Q: What does rev-vdW-DF2 give for YSc2In2N5 in Immm (+1.6% biaxial strain in the (001) plane) (remark: doubtful)?
A: The hole effective mass m_h* harmonically averaged over directions is 0.257 m₀.